Calculated properties

## Si-terminated bare CoSi2(111) surface (outermost trilayer Si-Co-Si), I atom (in HfI3; bonded to Hf) of reacted HfI4 (split into HfI3 (on Co and Si) and I (on Co and Si)), adsorption density 0.91 nm⁻²
PBEsol ΔSCF on r²SCAN+rVV10 geometries results
remark: not checked against measurements; other products may be lower
BE(I 3d5/2) + Φ(adsorbate-free surface) − BE(I 3d5/2, I bonded to Hf in HfI4 gas): -2.11 eV